| compound | symmetry | system | functional | result |
|---|---|---|---|---|
| Pt2Ge5 | C2/c | - | r2SCAN meta-GGA | states at the Fermi level per eV per atom of its element (Pt 5d) 0.13; states at the Fermi level per eV per atom of its element (Ge 4s) 0.054; states at the Fermi level per eV per atom of its element (Ge 4p) 0.18 |
| Rh2SbTe | P-6m2 | Sb-121 Mossbauer data | r2SCAN meta-GGA | isomer shift against InSb (Sb) 0.97 mm/s; quadrupole coupling (Sb) -4.84 mm/s; field gradient Vzz (Sb) 11.0 ×10²¹ V/m²; field gradient's asymmetry (Sb) 0.00 |
| Mg2Co3Cu | R-3m | - | r2SCAN meta-GGA | elastic constant (C11) 205 GPa; elastic constant (C12) 89.2 GPa; elastic constant (C13) 54.4 GPa; elastic constant (C33) 197 GPa; elastic constant (C44) 53.7 GPa; elastic constant (C14) 6.8 GPa |
| Co2PtAl3 | P4/mmm | - | r2SCAN meta-GGA | bulk modulus 186 GPa |
| Ti6SiTe2 | P-62m | - | r2SCAN meta-GGA | formation energy -0.60 eV/atom |
| Y3InSe | Pnma | - | r²SCAN+rVV10 | field gradient Vzz (In) 11.4 ×10²¹ V/m²; field gradient's asymmetry (In) 0.55; quadrupole coupling size (In) 213 MHz; highest NQR line (In) 34.5 MHz; field gradient Vzz (Se) 1.19 ×10²¹ V/m²; field gradient's asymmetry (Se) 0.95 |
| Mg2CoRuGe2 | Ibam | - | r2SCAN meta-GGA | mean Bader basin volume (Mg) 6.4 Å³; mean Bader basin volume (Co) 14.6 Å³; mean Bader basin volume (Ru) 20.1 Å³; mean Bader basin volume (Ge) 25.4 Å³ |
| Ti3Ni12Sn | P4/mmm | - | r2SCAN meta-GGA | reflectance (450 nm) 65 %; reflectance (550 nm) 64 %; reflectance (633 nm) 67 %; reflectance (650 nm) 68 % |
| RaAu2F12 | P-4m2 | - | r²SCAN+rVV10 | energy above hull 0.0 meV/atom; cohesive energy 3.04 eV/atom; density 5.41 g/cm³; formation energy with spin-orbit coupling -1.747 eV/atom |
| Ra3HgGe2O8 | P-3m1 | - | r2SCAN meta-GGA | electron density of states mass 0.36 m_e; effective density of conduction states at 300 K 5.5e+18 per cm³; distance to the next conduction band 3.29 eV; hole mass 2.3 m_e; hole density of states mass 9.9 m_e; effective density of valence states at 300 K 7.9e+20 per cm³ |
| Zr2TiTe4 | C2/m | - | r²SCAN+rVV10 | plasma frequency 1.89 eV; rms Fermi velocity 2.62 ×10⁵ m/s; resistivity times mean free path 40.3 ×10⁻¹⁶ Ω m²; lowest plasma frequency 1.39 eV; highest plasma frequency 2.26 eV; resistivity times mean free path along best axis 31.1 ×10⁻¹⁶ Ω m² |
| CaWF5 | P2_1/c | - | HSE06 hybrid DFT | sizes of the largest moments within atomic spheres (W) 1.43 μB |
| YFe2Ge2 | I4/mmm | - | r2SCAN meta-GGA | mean Bader charge (Y) 1.68 e; mean Bader charge (Fe) 0.17 e; mean Bader charge (Ge) -1.01 e |
| CaRh3Sn6 | Cmcm | - | r2SCAN meta-GGA | plasma frequency 3.35 eV; rms Fermi velocity 5.54 ×10⁵ m/s; resistivity times mean free path 26.4 ×10⁻¹⁶ Ω m²; lowest plasma frequency 1.74 eV; highest plasma frequency 4.55 eV; resistivity times mean free path along best axis 14.8 ×10⁻¹⁶ Ω m² |
| Gd2Sc2Ge2C | I4/mmm | - | HSE06 hybrid DFT | computed band gap 0.00 eV |
| Ra2LaWO6 | R-3m | - | r²SCAN+U shifted to the HSE06 gap | computed onset above band gap 0.34 eV; onset of direct absorption at 10 per μm 1.27 eV; direct absorption at 589 nm 1.2 per μm; efficiency of an ideal solar cell 0.5 μm thick by direct absorption 16.7 % |